* ordered In0.125Ga0.375Al0.5Sb in R3m: PET-OMat-S (machine-learned potential) mean atomic volume 30.9 Å³ per atom
* ordered AgGaS1.5Te0.5 in C2, (010) biaxial strain, ε = +0.75%: AM05 mean atomic volume 23.2 Å³ per atom
* ordered SnTe1.25Se0.75 in P3m1: rVV10 mean atomic volume 30.3 Å³ per atom
* Hf2ZrS3Se3 in P3m1, pressurized to 0.5 GPa: r2SCAN+D3(BJ) mean atomic volume 23.5 Å³ per atom